{"compound": "tetragonal FeNiB2 (iron nickel boride)", "space_group": "I-4m2", "system": "+2.4% isotropic strain within the (100) plane", "method": "GGA-PBE", "cell parameter along the c axis [Å]": 15.08, "mass per unit volume [g/cm3]": 6.874, "average nearest-neighbor distance [Å]": 1.980, "smallest first-neighbour distance of boron [Å]": 1.790, "maximum first-shell bond length around boron [Å]": 1.838, "perpendicular strain ε⊥ along the (100) normal [%]": -2.368}
{"compound": "tetragonal Si2CGe", "space_group": "P-4m2", "system": "-1% axial strain in the [100] direction", "method": "GGA-PBE", "cell parameter along the c axis [Å]": 5.135, "mass per unit volume [g/cm3]": 3.818, "average nearest-neighbor distance [Å]": 2.075, "smallest first-neighbour distance of silicon [Å]": 1.986, "maximum first-shell bond length around silicon [Å]": 2.005, "mean transverse normal strain [%]": 0.582}